Crystal & Symmetry & Theory & Undoped conductivity over relaxation time (a, 300 K) [×10¹⁸ per Ω m s] & Undoped conductivity over relaxation time (a, 600 K) [×10¹⁸ per Ω m s] & Undoped conductivity over relaxation time (a, 900 K) [×10¹⁸ per Ω m s] & Undoped conductivity over relaxation time (b, 300 K) [×10¹⁸ per Ω m s] & Undoped conductivity over relaxation time (b, 600 K) [×10¹⁸ per Ω m s] & Undoped conductivity over relaxation time (b, 900 K) [×10¹⁸ per Ω m s] \\
\hline
Ag$_{2}$HgGeTe$_{2}$S$_{2}$ & Fmm2 & HSE06+SOC & 0.00037 & 0.073 & 0.57 & 0.00035 & 0.066 & 0.48 \\